{"compound": "beta-FeO₂H", "space_group": "I4/m, tetragonal", "experiment": "FeO2H (α (goethite), Pnma): ordered moment 4 μB (for Fe); FeO2H (goethite, Pnma): saturation magnetisation 0.0025 T (weak moment from uncompensated spins at vacancies)", "method": "GGA-PBE", "largest atomic moment [μB]": 3.33, "magnetisation [T]": 0.00, "lead of parallel spins over the best other order [meV per magnetic atom]": -500}
{"compound": "Rb2Fe4Se3S3", "space_group": "Pm", "method": "HSE06 hybrid DFT", "largest atomic moment [μB]": 3.50, "magnetisation [T]": 0.00, "lead of parallel spins over the best other order [meV per magnetic atom]": -332}
{"compound": "Na6MnCl8", "space_group": "Fm-3m", "method": "r²SCAN+U", "remark": "the magnetic order is undecided", "largest atomic moment [μB]": 4.52, "magnetisation [T]": 0.00, "lead of parallel spins over the best other order [meV per magnetic atom]": 0.0}
{"compound": "CoCl₂", "space_group": "Pnnm, orthorhombic", "experiment": "CoCl2 (rhombohedral, R-3m): ordered moment 3.1 μB (for Co, neutron diffraction)", "method": "r²SCAN+rVV10", "largest atomic moment [μB]": 2.56, "magnetisation [T]": 0.00, "lead of parallel spins over the best other order [meV per magnetic atom]": -43}
{"compound": "Eu2AlO3N", "space_group": "I4mm", "method": "r2SCAN meta-GGA", "largest atomic moment [μB]": 6.13, "magnetisation [T]": 1.67, "size of the spin polarisation at Fermi level [%]": 100, "lead of parallel spins over the best other order [meV per magnetic atom]": 7}
{"compound": "CoFeSi", "space_group": "P3̄m1, trigonal", "method": "GGA-PBE", "largest atomic moment [μB]": 2.70, "magnetisation [T]": 1.03, "size of the spin polarisation at Fermi level [%]": 13, "lead of parallel spins over the best other order [meV per magnetic atom]": 31}
{"compound": "Fe₂OBr₄", "space_group": "P1̄, triclinic", "method": "r²SCAN+U+rVV10", "largest atomic moment [μB]": 3.50, "magnetisation [T]": 0.00, "lead of parallel spins over the best other order [meV per magnetic atom]": -199}
{"compound": "V2OF5", "space_group": "P4cc", "method": "r²SCAN+rVV10", "largest atomic moment [μB]": 1.50, "magnetisation [T]": 0.11, "lead of parallel spins over the best other order [meV per magnetic atom]": -4}